We ran DFT-LDA on trigonal FeMoAl (P-3m1, no. 164) (remark: not the ground state) and found that its net spin moment is 0.54 Bohr magnetons per atom.
We ran r2SCAN meta-GGA on cubic Co₇Al (Fm-3m, no. 225) (-1.5% uniaxial strain along [001]) and found that its net spin moment is 1.46 Bohr magnetons per atom.
We ran HSE06 hybrid DFT on tetragonal Cs₂RuClBr₅ (I4mm, no. 107) and found that its net spin moment is 0.22 Bohr magnetons per atom.
We ran r2SCAN+SOC on tetragonal MnAu₄ (I4/m, no. 87) and found that its net spin moment is 0.87 Bohr magnetons per atom. When MnAu4 (I4/m) is measured, the saturation moment per atom is 0.83 μB (Ni4Mo type, 0 K, ordered state).
When cubic MnNi₇ (Fm-3m, no. 225) (-1.5% biaxial strain in the (001) plane) is calculated with HSE06 hybrid DFT (remark: doubtful: the cells may be in different spin or electronic states, so their differences needn't come from the stated change), the net spin moment is 1.14 Bohr magnetons per atom.
We ran rev-vdW-DF2 on WFe3 (Pm-3m) and found that its net spin moment is 0.44 Bohr magnetons per atom.
When monoclinic In₃Cr₂NiO₆ (C2/m, no. 12) is calculated with vdW-DF-cx (remark: not the ground state), the net spin moment is 0.59 Bohr magnetons per atom.
We ran DFT (PBEsol) on Pd5Co (P4/mmm) (on the lattice of Rh5Co) and found that its net spin moment is 0.00 Bohr magnetons per atom.
When tetragonal FeCo₂AlC (P4/mmm, no. 123) (-1% biaxial strain in the (100) plane) is calculated with DFT-LDA, the net spin moment is 0.07 Bohr magnetons per atom.
When rhombohedral AgCuF₆ (R-3, no. 148) (+2.4% biaxial strain in the (11-20) plane, other dimensions held) is calculated with PBEsol+U (remark: doubtful: a missing or small moment may come from starting with too little spin, or none), the net spin moment is 0.00 Bohr magnetons per atom.
We ran PBEsol+U on antiperovskite Gd₃AlC (-3.6% biaxial strain in the (001) plane) and found that its net spin moment is 4.27 Bohr magnetons per atom.
We ran DFT (PBEsol) on BaRhCl6 (R-3m) and found that its net spin moment is 0.09 Bohr magnetons per atom.